With r2SCAN, we obtain for W2MoVO8(010) surface (Cmmm, no. 65) (slab thickness = 3.4 Å) a WF of 4.72 eV.